First-principles data

Compound	Case	Functional	Remark	Trap energy E_T − E_V for the 0/-2 transition, with E_V of 4H-SiC [eV]
polar-face SiO2/4H-SiC structure with one Si atom near the interface replaced by C	1.3 Å into amorphous SiO2 from interface 2 (C face, (000-1), of 4H-SiC), site bonded to 4 O	r2SCAN meta-GGA	one site in one model; includes a wider rearrangement of the stack; involves a charge that breaks a bond of the interface's own; the same calculation in HSE06 missed its lab check	1.96